Computed values

| Formula | Symmetry | Theory | Result |
|---|---|---|---|
| Cs3RbTl2Br6 | C2/m | r2SCAN+rVV10 | per-atom electron population of the occupied Tl(6p) states 0.8; per-atom electron population of the occupied Br(4p) states 5.6; barycentre of the filled part of the Br 4p band referenced to the valence band edge E$_{v}$ -1.12 eV |
| NpBiLi$_{2}$Te$_{4}$ | P2/m | r2SCAN+rVV10 | per-atom electron population of the occupied Bi(6s) states 2.0; barycentre of the filled part of the Bi 6s band referenced to the valence band edge E$_{v}$ -10.91 eV; per-atom electron population of the occupied Bi(6p) states 2.5; per-atom electron population of the occupied Np(6d) states 2.0; per-atom electron population of the occupied Np(5f) states 4.2; barycentre of the filled part of the Np 5f band referenced to the valence band edge E$_{v}$ -0.53 eV |
| YPTe | Pnma | r²SCAN | per-atom electron population of the occupied Te(5p) states 4.5; barycentre of the filled part of the Te 5p band referenced to the valence band edge E$_{v}$ -2.34 eV |
| SnAu$_{2}$Mg$_{3}$ | P4/mmm | r²SCAN | per-atom electron population of the occupied Au(5d) states 9.8; occupied Au 5d band center relative to the Fermi level -5.11 eV; per-atom electron population of the occupied Sn(5s) states 1.7; occupied Sn 5s band center relative to the Fermi level -7.24 eV; per-atom electron population of the occupied Sn(5p) states 3.3; occupied Sn 5p band center relative to the Fermi level -3.10 eV |
| ZnAlCr$_{4}$S$_{8}$ | F$\bar{4}$3m | r²SCAN | per-atom electron population of the occupied Zn(3d) states 10; occupied Zn 3d band center relative to the Fermi level -8.25 eV; per-atom electron population of the occupied Al(3p) states 1.6; per-atom electron population of the occupied Cr(3d) states 4.7; occupied Cr 3d band center relative to the Fermi level -3.54 eV; per-atom electron population of the occupied S(3p) states 4.8 |
| Rb$_{3}$InI$_{6}$O$_{18}$ | P$\bar{1}$ | r²SCAN | per-atom electron population of the occupied Rb(4p) states 6.0; barycentre of the filled part of the Rb 4p band referenced to the valence band edge E$_{v}$ -8.57 eV; per-atom electron population of the occupied In(5s) states 0.5; barycentre of the filled part of the In 5s band referenced to the valence band edge E$_{v}$ -5.75 eV; per-atom electron population of the occupied In(5p) states 0.8; barycentre of the filled part of the In 5p band referenced to the valence band edge E$_{v}$ -4.22 eV |
| PdTl$_{2}$F$_{4}$ | C2/m | r²SCAN | per-atom electron population of the occupied Tl(6s) states 1.8; barycentre of the filled part of the Tl 6s band referenced to the valence band edge E$_{v}$ -3.00 eV; per-atom electron population of the occupied Tl(6p) states 0.5; barycentre of the filled part of the Tl 6p band referenced to the valence band edge E$_{v}$ -3.90 eV; per-atom electron population of the occupied Pd(4d) states 8.4; barycentre of the filled part of the Pd 4d band referenced to the valence band edge E$_{v}$ -1.50 eV |
| Nb$_{3}$NiS$_{6}$ | P6$_{3}$22 | r²SCAN | per-atom electron population of the occupied Ni(3d) states 8.5; occupied Ni 3d band center relative to the Fermi level -2.84 eV; per-atom electron population of the occupied Nb(4d) states 4.1; per-atom electron population of the occupied S(3p) states 4.5; occupied S 3p band center relative to the Fermi level -3.86 eV |
| AlGaZnTi | Pmmm | r²SCAN | per-atom electron population of the occupied Ga(4p) states 2.6; occupied Ga 4p band center relative to the Fermi level -3.94 eV; per-atom electron population of the occupied Al(3p) states 2.4; occupied Al 3p band center relative to the Fermi level -4.15 eV |
| Na2NiBr4 | Cmmm | r2SCAN+U+rVV10 | per-atom electron population of the occupied Ni(3d) states 8.3; barycentre of the filled part of the Ni 3d band referenced to the valence band edge E$_{v}$ -3.23 eV; per-atom electron population of the occupied Br(4p) states 5.6; barycentre of the filled part of the Br 4p band referenced to the valence band edge E$_{v}$ -1.43 eV |
| YCoIrB2 | I-4m2 | r²SCAN | per-atom electron population of the occupied Y(4d) states 2.0; occupied Y 4d band center relative to the Fermi level -3.20 eV; per-atom electron population of the occupied Co(3d) states 7.9; occupied Co 3d band center relative to the Fermi level -2.03 eV; per-atom electron population of the occupied Ir(5d) states 7.8; occupied Ir 5d band center relative to the Fermi level -4.36 eV |
| Au4Zn3Al | I4/mmm | r²SCAN | per-atom electron population of the occupied Au(5d) states 9.7; occupied Au 5d band center relative to the Fermi level -5.45 eV; per-atom electron population of the occupied Zn(3d) states 10; occupied Zn 3d band center relative to the Fermi level -8.07 eV; per-atom electron population of the occupied Al(3p) states 2.9; occupied Al 3p band center relative to the Fermi level -4.63 eV |
| IrTiYO$_{6}$ | C2/c | r²SCAN | per-atom electron population of the occupied O(2p) states 4.9; barycentre of the filled part of the O 2p band referenced to the valence band edge E$_{v}$ -3.67 eV |
| CaYSc | C2/m | r²SCAN | per-atom electron population of the occupied Y(4d) states 2.2; occupied Y 4d band center relative to the Fermi level -0.85 eV; per-atom electron population of the occupied Sc(3d) states 1.8; occupied Sc 3d band center relative to the Fermi level -0.73 eV |
| C20H22N2O10S2Zn | C2/m | r2SCAN+rVV10 | per-atom electron population of the occupied N(2p) states 3.7; barycentre of the filled part of the N 2p band referenced to the valence band edge E$_{v}$ -4.46 eV; per-atom electron population of the occupied H(1s) states 0.6; barycentre of the filled part of the H 1s band referenced to the valence band edge E$_{v}$ -6.14 eV; per-atom electron population of the occupied Zn(3d) states 10; barycentre of the filled part of the Zn 3d band referenced to the valence band edge E$_{v}$ -4.03 eV |
| ordered AgI$_{0.25}$Br$_{0.75}$ | I$\bar{4}$2m | r2SCAN+rVV10 | per-atom electron population of the occupied Ag(4d) states 9.9; barycentre of the filled part of the Ag 4d band referenced to the valence band edge E$_{v}$ -2.63 eV; per-atom electron population of the occupied I(5p) states 5.4; barycentre of the filled part of the I 5p band referenced to the valence band edge E$_{v}$ -2.48 eV; per-atom electron population of the occupied Br(4p) states 5.6; barycentre of the filled part of the Br 4p band referenced to the valence band edge E$_{v}$ -3.08 eV |
| Zn$_{2}$Ag$_{2}$Ba$_{3}$P$_{4}$ | P$\bar{3}$m1 | r2SCAN+rVV10 | per-atom electron population of the occupied Ba(5p) states 6.0; occupied Ba 5p band center relative to the Fermi level -13.84 eV; per-atom electron population of the occupied Ag(4d) states 9.8; occupied Ag 4d band center relative to the Fermi level -5.42 eV; per-atom electron population of the occupied Zn(3d) states 10; occupied Zn 3d band center relative to the Fermi level -7.71 eV |
| Pr3Ru2Ge2 | Pbcm | r²SCAN | per-atom electron population of the occupied Ge(4p) states 2.9; occupied Ge 4p band center relative to the Fermi level -2.53 eV |
| Pd$_{2}$ZrLa | P4/mmm | r²SCAN | per-atom electron population of the occupied La(5d) states 2.2; occupied La 5d band center relative to the Fermi level -1.77 eV; per-atom electron population of the occupied La(4f) states 0.2; occupied La 4f band center relative to the Fermi level -1.62 eV; per-atom electron population of the occupied Zr(4d) states 2.9; occupied Zr 4d band center relative to the Fermi level -2.68 eV |
| La2Rh3InAs4 | P-4m2 | r²SCAN | per-atom electron population of the occupied La(5d) states 2.1; occupied La 5d band center relative to the Fermi level -2.99 eV; per-atom electron population of the occupied La(4f) states 0.2; occupied La 4f band center relative to the Fermi level -1.87 eV; per-atom electron population of the occupied Rh(4d) states 8.3; occupied Rh 4d band center relative to the Fermi level -2.75 eV |
| Rh$_{2}$AgTe$_{4}$ | Fd$\bar{3}$m | r2SCAN+rVV10 | per-atom electron population of the occupied Te(5p) states 4.2; occupied Te 5p band center relative to the Fermi level -3.39 eV |
| Sr3LaMn2W2O12 | P1 | r2SCAN+U | per-atom electron population of the occupied W(5d) states 3.1; barycentre of the filled part of the W 5d band referenced to the valence band edge E$_{v}$ -5.95 eV; per-atom electron population of the occupied O(2p) states 5.1; barycentre of the filled part of the O 2p band referenced to the valence band edge E$_{v}$ -4.37 eV |
| AlPd$_{12}$Cr$_{3}$ | P4/mmm | r²SCAN | per-atom electron population of the occupied Cr(3d) states 4.8; occupied Cr 3d band center relative to the Fermi level -1.83 eV; per-atom electron population of the occupied Pd(4d) states 9.3; occupied Pd 4d band center relative to the Fermi level -2.83 eV; per-atom electron population of the occupied Al(3p) states 1.9; occupied Al 3p band center relative to the Fermi level -4.01 eV |
| Y3MgAu4 | R-3m | r²SCAN | per-atom electron population of the occupied Y(4d) states 2.3; occupied Y 4d band center relative to the Fermi level -2.70 eV; per-atom electron population of the occupied Au(5d) states 9.6; occupied Au 5d band center relative to the Fermi level -4.99 eV |